First-principles data

HSE06 hybrid DFT gives La3CuS5 [P63/mcm] a calculated E_g^dir of 1.60 eV and a calculated electronic band gap E_g with SOC included of 1.59 eV.
HSE06 hybrid DFT gives cubic CoTl2F6 [F-43m, No. 216] a calculated E_g^dir of 2.73 eV.